Simulation summary

YIn15Sb16 (space group Cm), (021) surface plane by r²SCAN+rVV10 -> E_surf 0.49 J/m²
CaNi4Ga8 (space group I4/mmm), (100) surface plane by BEEF-vdW, on RPBE's structures -> BEEF-vdW hydrogen adsorption energy E_ads 0.03 eV, BEEF-vdW adsorption energy of CO -0.82 eV, BEEF-vdW adsorption energy of H relative to that of CO 0.86 eV
layered lithium niobite, (11-20) surface plane, atoms: as cut, against: water by r²SCAN+rVV10 -> ionization potential (semilocal DFT) 3.42 eV, semilocal EA 1.57 eV
cubic dititanium carbide, sulfur in an interstitial position by r2SCAN -> binding energy for single-S insertion 2.95 eV, change in cell volume induced by one extra sulfur atom 13.8 Å³, difference in total cell magnetic moment (with minus without one interstitial S atom) 0.00 Bohr magnetons
Nd2PtO4 (space group I4/mmm), (105) surface plane by r2SCAN -> E_surf 0.95 J/m²
AuCd5 (space group P-62m) by r2SCAN -> {0001} Wulff area fraction 29.1 %
ScSeS (space group P-1) by r²SCAN+rVV10 -> ρ_calc 4.09 g/cc, energy relative to competing phases 54 meV per atom, crystal binding energy relative to isolated atoms 5.04 eV/atom
Rb2AgIn7 (space group P-4m2), (101) surface plane by r2SCAN -> E_surf 0.46 J/m²
D019 Co3Pt by r2SCAN -> shear modulus G 97 GPa, Young's modulus 256 GPa
BGGS (BaGa2GeS6) (space group P1) by r2SCAN -> E_f -1.10 eV/atom
BaMg2Ga2N4 (space group P4/m), (130) surface plane by r2SCAN -> E_surf 1.10 J/m²
MoAg8Ge7Si8P24 (space group Cm) by r2SCAN (remark: the magnetic order is undecided) -> maximum on-site magnetic moment 0.39 Bohr magnetons, saturation magnetization 0.00 T, Fermi-level spin polarization magnitude 0.00 %, energy advantage of parallel spin alignment over the best alternative arrangement -3 meV per magnetic atom
Ca8HoCr7F40 (space group P-1) by r²SCAN+U (remark: 4f moments left out; the magnetic order is undecided) -> maximum on-site magnetic moment 2.39 Bohr magnetons, saturation magnetization 0.04 T, energy advantage of parallel spin alignment over the best alternative arrangement -1 meV per magnetic atom
InGe2SbTe5 (space group P3m1), neutral Ge vacancy, Ge-rich by r²SCAN+rVV10 -> E_form 0.45 eV
Mg2ZnBN3 (space group P63/mmc) by r2SCAN -> incompressibility 119 GPa
MgZn2S3 (space group Cmc21), start: r²SCAN by G0W0@r²SCAN -> minimum direct gap from r²SCAN-based G₀W₀ 4.34 eV, difference between the direct and fundamental band gaps (G0W0 from r2SCAN) 0.00 eV